Crystal & Case & Functional & Remark & Mean Bader net charge q of the O atoms in the interfacial layer [e] & Closest O-Mo approach [Å] \\
\hline
bcc Mo(001)/O/bcc Mo(001) junction with 45.3 O atoms per nm² & written bottom/top, parallel close-packed rows & r²SCAN & an idealized interface; a lower electronic state may exist; a lower structure may exist & -1.12 & 1.87 \\